Computed values

* intermetallic La2Ni3 (space group Cmcm), (010)-oriented surface: r²SCAN vacuum work function 2.4 eV
* LaCo2B2C (space group I4/mmm): r2SCAN+rVV10 density ρ 6.90 g/cm^3, atomization energy per atom 6.05 eV/atom, density of states at the Fermi level 0.359 per eV per atom
* Ta8Ir8Cu3Ga3Sn5 (space group R3m), (0001)-oriented surface: r²SCAN (remark: may be polar) surface energy γ 1.9 J/m2
* Li4Sr4Sb3As (space group Pm): HSE06 computed band gap 1.3 eV
* intermetallic Pt2Bi3 (space group R-3c): r²SCAN density ρ 12.99 g/cm^3, signed distance to the hull of all other phases (positive above) 69 meV per atom, atomization energy per atom 3.85 eV/atom, density of states at the Fermi level 0.43 per eV per atom
* NbReO6 (niobium rhenium oxide) (space group P-1): HSE06 computed direct band gap 2.80 eV, computed Eg^SOC 2.37 eV
* monoclinic TiO: r²SCAN particle elongation (Gibbs–Wulff construction) 1.03, Wulff shape flatness 1.01, dominant facet family's share of the equilibrium crystal shape (ECS) area 26 %, mean surface energy of the equilibrium morphology 1.46 J/m2, nanoparticle formation energy (size 5 nm) -2.613 eV/atom
* NiCoCrNbO6 (space group Pna21): r2SCAN+rVV10 enthalpy of formation -2.1 eV/atom
* MgMn2P2 (magnesium manganese phosphide) (space group P-3m1): r²SCAN maximum on-site magnetic moment 3.74 Bohr magnetons, Js 0.00 T, magnetic energy difference ΔE = E_other − EFM (lowest-energy other order) -451 meV per magnetic atom
* CsTaMoSe2S2 (space group Pmm2), neutral selenium vacancy (V_Se), Se-rich: r2SCAN+rVV10 energy of formation 3.5 eV
* SrMo2(PO4)3 (space group P-1): r2SCAN+U maximum on-site magnetic moment 1.77 Bohr magnetons, Js 0.00 T, magnetic energy difference ΔE = E_other − EFM (lowest-energy other order) -5 meV per magnetic atom
* AlHf8Ge14O44(AsO4) (space group P1), no spin: r²SCAN enthalpy of formation -2.5 eV/atom